Computed values

Crystal	Space group	observed	Method	Bulk modulus K [GPa]
MgPtPdGe	F4̄3m	-	PBEsol	145
Sc5SnBi4	I4/m	-	PET-MAD-S 1.6 (machine-learned potential)	60
V5RuFe4	P4/mmm	-	MACE-MPA-0 (machine-learned potential)	180
Cd₃Se₂Te	I4̄m2	-	Stillinger-Weber (force field)	49
YMnFeSi₂	I4̄m2	-	PET-OMat-S (machine-learned potential)	126
Sr₂CaBN₃	P4/mmm	-	PET-OMat-S (machine-learned potential)	69
Hf₂ZrSnO₈	P4̄2m	-	MACE-MPA-0 (machine-learned potential)	217
Sc₃Hf₃MnTe₂	P6̄2m	-	MACE-MPA-0 (machine-learned potential)	65
YInS₂	R3m	-	r2SCAN	38
Sc₂RuNi	Fm3̄m	-	PET-OMat-S (machine-learned potential)	123
Co₄P₄TeSe₃	Pc	-	PBEsol	148
Ti₂CoNiSi₂	Pmc2₁	-	MACE-MPA-0 (machine-learned potential)	174
Mg₃Y₄Bi	R3̄m	-	PBEsol	49
MoO3	P4/nmm	-	PET-OMAD-S (machine-learned potential)	105
tetragonal scheelite BiVO4	I41/a	BiVO4 (C2/c): bulk modulus 150 GPa	r2SCAN	141
Ir₅RhSn₈	P1	-	SevenNet-0 (machine-learned potential)	121
Cd₄SeTe₂S	Pm	-	Stillinger-Weber (force field)	48
Pb₄S₂SeTe	R3̄m	-	MACE-MPA-0 (machine-learned potential)	44
Cu₂NiSiO₅	C2/m	-	PET-OMat-S (machine-learned potential)	115
Al₂GeO₅	Cmcm	-	MACE-MPA-0+D3(BJ) (machine-learned potential)	194
ordered HfIn₀.₅Al₀.₅	P4/mmm	-	PBEsol	112
ZrNbCAs	P3̄m1	-	PBEsol	198
Ba2Hf2ZrO8	C2/m	-	r2SCAN	113
Sc6CuTeSe	P-6	-	r2SCAN	78